First-principles data

With GGA-PBEsol, we obtain for Ti2WB2 (P4/mbm) a bulk modulus of 245 GPa.
Calculations on monoclinic TaVMoP₃ (Cm, No. 8) with PET-MAD-S 1.6 (machine-learned potential) yield a bulk modulus of 185 GPa.